First-principles data

r2SCAN gives B bound to the Ni vacancy in cubic Ni3Al [Pm-3m] (nearest neighbors of B: 5 Ni) (remark: run without spin, though r2SCAN would give the crystal moments) a vibrational energy ħω of B in the fixed host (lowest of three modes) of 40 meV, a vibrational energy ħω of B in the fixed host (middle of three modes) of 85 meV and a vibrational energy ħω of B in the fixed host (highest of three modes) of 85 meV.